Calculated properties

Formula, Space group, System, Theory, E_surf [J/m2]
trigonal Ta2Nb(10-10) surface, "P-3m1, trigonal", 8.0 Å film, r2SCAN meta-GGA, 2.9